DFT results

When CaZn2GaSi in #119 is calculated with DFT-r2SCAN, the avg. Bader charge (Ca) is 1.39 e, the avg. Bader charge (Zn) is -0.35 e, the avg. Bader charge (Ga) is -0.14 e and the avg. Bader charge (Si) is -0.55 e.

We ran DFT-r2SCAN on Zr3TiAu4 in #99 and found that its lightness (L*) is 79, its colour parameter a* is 1, its color parameter b* is 1 and its metric chroma C*_ab is 1.

When Sr2Ir in #225 is calculated with DFT-r2SCAN, the mean Bader basin volume V_Bader of Sr is 22.4 Å³ and the mean Bader basin volume V_Bader of Ir is 48.9 Å³.

We ran r2SCAN+rVV10 on Ag2PSe5 in #1 and found that its ε_2^inter(0.5 eV) is 19, its ε_2^inter(0.75 eV) is 6.3, its ε_2^inter(1 eV) is 5.4, its ε_2^inter(1.25 eV) is 3.1, its ε_2^inter(1.5 eV) is 3.2 and its ε_2^inter(2 eV) is 4.0.

When Ba3Fe3O8 in #38 is calculated with DFT-HSE06, the calculated bandgap is 0.17 eV.

When La2Pt3ZnP4 in #115 is calculated with DFT-r2SCAN, the E_form is -1.06 eV/atom.

When Bi2FeTiO6 in #1 is calculated with r2SCAN+U, the energy offset ΔE to the next same-spin valence band is 0.95 eV.

We ran DFT-r2SCAN on In8Sn in #139 and found that its reflectivity at 450 nm is 89 %, its reflectivity at 550 nm is 87 %, its reflectivity at 633 nm is 88 % and its reflectivity at 650 nm is 89 %.

We ran r2SCAN shifted to the HSE06 gap on Ba4CaCu2O6(CO3) in #38 (remark: Its Cu is formally divalent, but has no moment here. Opposed spins weren't tried, and may lie lower and have a far wider gap, so this state and its values may be false) and found that its calculated absorption edge offset above E_g is 0.34 eV, its direct absorption onset at α = 10 μm⁻¹ is 3.95 eV, its direct absorption coefficient at 589 nm is 0.00 per μm and its ideal PCE at 0.5 μm absorber thickness (direct transitions only) is 8.3 %.

We ran DFT-r2SCAN on VMnB in #189 and found that its magnitude of C_Q(Mn) is 35.0 MHz and its frequency of the uppermost Mn NQR line is 9.68 MHz.

When Sr3Ni2Cu4P6 in #71 is calculated with DFT-r2SCAN, the V/N is 16.8 A^3/atom.

When Ti3Sn in Pm-3n is calculated with DFT-r2SCAN, the average spin moment per Ti atom including induced moments is 1.19 μB.

We ran DFT-r2SCAN on LiCuU2O2Se2 in #115 and found that its hole effective mass in the ab plane is 6.6 m_0 and its hole effective mass along [001] is 18 m_0.

We ran DFT-r2SCAN on Ac2CuGaO6 in #123 and found that its average spin moment per Cu atom including induced moments is 1.12 μB.

When Mn3Ni in #59 is calculated with r2SCAN + spin-orbit coupling, the m_orb(Ni) for M ∥ a is 0.034 μB and the orbital magnetic moment of nickel with spins along the b axis is 0.030 μB.

We ran DFT-r2SCAN on AgH3C5O3S in P-1 and found that its pressure derivative of the band gap is 14.9 meV/GPa, its calculated derivative of the band gap with respect to ln V is -0.23 eV, its calculated dE_g^dir/d ln V is 0.33 eV and its bulk modulus of elasticity is 15.4 GPa.

When C12H10O2S2 in #14 is calculated with r2SCAN+rVV10, the hole effective mass along the b axis is 32 m_0.

When CuAu5 in #123 is calculated with DFT-r2SCAN, the Cu 3d partial density of states at the Fermi level per eV per Cu atom is 0.11 and the Au 5d partial density of states at the Fermi level per eV per Au atom is 0.087.

We ran DFT-r2SCAN on Ba2TbReO6 in #225 and found that its bare conduction-electron plasma energy E_p is 1.73 eV, its lowest plasmon excitation energy is 0.93 eV, its transparency bandwidth above the plasmon resonance is 0.28 eV, its solar energy absorption of an opaque layer is 77 %, its luminous transmittance of a 10 nm thick film is 97 % and its average interband ε₂ between 800 and 2500 nm is 2.6.

We ran DFT-r2SCAN on BaPd2Sn2 in #12 (remark: elastically unstable) and found that its density is 7.70 g/cm3.

We ran DFT-r2SCAN on Sc2HfNbN4 in #10 and found that its calculated bandgap is 0.00 eV.

When CmMnSbO in P4/nmm is calculated with DFT-r2SCAN, the DOS effective mass m_d* of the conduction band is 2.7 m_0, the CB effective density of states at room temperature is 1.1e+20 per cm³, the splitting between the lowest CB and the next like-spin CB is 0.05 eV, the effective hole mass is 0.47 m_0, the valence-band density-of-states effective mass is 2.1 m_0 and the N_v at room temperature is 7.7e+19 per cm³.

When LaGa2Ge in P4/mmm is calculated with DFT-r2SCAN, the ε_2^inter(0.5 eV) is 88, the ε_2^inter(0.75 eV) is 65, the ε_2^inter(1 eV) is 38, the ε_2^inter(1.25 eV) is 33, the ε_2^inter(1.5 eV) is 28 and the ε_2^inter(2 eV) is 26.

When Cs2LiFeBr6 in #225 is calculated with DFT-HSE06, the calculated lowest direct bandgap is 2.31 eV.